Compound  Space group  Case  Theory  Result
MgCd3SeSTe2  Pm  -  MACE-MPA-0 (machine-learned potential)  minimum optical phonon frequency ω_min at the Γ point (imaginary modes negative) 30.80 cm-1
tetragonal As1 B2 P1  I4̄2d, no. 122  under uniaxial strain of -4.5% in the [110] direction  DFT (PBEsol)  minimum optical phonon frequency ω_min at the Γ point (imaginary modes negative) 211.4 cm-1
orthorhombic W-Mo-Ru-Co compound WMoRuCo  Pmm2, no. 25  -  DFT (PBEsol)  minimum optical phonon frequency ω_min at the Γ point (imaginary modes negative) 89.38 cm-1; electron-phonon coupling strength λ 0.942; electron mean free path (EMFP) at room temperature 2.704 nm
InGa2AlN2As2  Pm  -  r2SCAN meta-GGA  minimum optical phonon frequency ω_min at the Γ point (imaginary modes negative) 56.13 cm-1
hexagonal gallium carbide Ga₂C  P6₃/mmc, no. 194  -  HSE06 hybrid DFT  minimum optical phonon frequency ω_min at the Γ point (imaginary modes negative) 69.49 cm-1
cubic Ti-Mn-Ir-Sn compound TiMnIrSn  F4̄3m, no. 216  -  DFT-LDA  minimum optical phonon frequency ω_min at the Γ point (imaginary modes negative) 197.5 cm-1
rhombohedral potassium barium strontium iodide K₂BaSrI₆  R3, no. 146  -  PET-MAD-S 1.6 (machine-learned potential)  minimum optical phonon frequency ω_min at the Γ point (imaginary modes negative) 24.97 cm-1
orthorhombic cesium gold cadmium telluride CsAuCdTe₂  Cmme, no. 67  -  r2SCAN meta-GGA  minimum optical phonon frequency ω_min at the Γ point (imaginary modes negative) 17.17 cm-1
tetragonal strontium scandium sulfide SrSc₂S₄  I422, no. 97  -  r²SCAN+D3(BJ)-ATM  minimum optical phonon frequency ω_min at the Γ point (imaginary modes negative) 51.72 cm-1; mean clamped-ion dielectric constant 5.076; zero-frequency electronic refractive index (directional average) 2.253; optical birefringence (extraordinary minus ordinary) 0.215
rhombohedral Ba-Mg-Pd compound BaMgPd₂  R3̄m, no. 166  -  SOGGA  minimum optical phonon frequency ω_min at the Γ point (imaginary modes negative) 61.47 cm-1
trigonal Hf3 S1 Se2 Te3  P3m1, no. 156  under biaxial strain of -4.5% in the (0001) plane  r²SCAN+D3(BJ)  minimum optical phonon frequency ω_min at the Γ point (imaginary modes negative) 17.97 cm-1
tetragonal beryllium mercury sulfide BeHg₃S₄  I4̄2m, no. 121  -  DFT (PBEsol)  minimum optical phonon frequency ω_min at the Γ point (imaginary modes negative) 30.12 cm-1
trigonal In-Al-Bi compound InAl₃Bi₄  P3m1, no. 156  -  SevenNet-l3i5 (machine-learned potential)  minimum optical phonon frequency ω_min at the Γ point (imaginary modes negative) 21.04 cm-1
stannite Cu₂HgSiTe₄  -  under biaxial strain of +3% in the (110) plane  r2SCAN meta-GGA  minimum optical phonon frequency ω_min at the Γ point (imaginary modes negative) 34.06 cm-1
Na2H2ClF3  Pm  +4.5% biaxial strain in the (001) plane  DFT (PBEsol)  minimum optical phonon frequency ω_min at the Γ point (imaginary modes negative) 55.20 cm-1
ZrSe3  P21/m  -1% uniaxial strain along [010]  r²SCAN+D3(BJ)  minimum optical phonon frequency ω_min at the Γ point (imaginary modes negative) 49.18 cm-1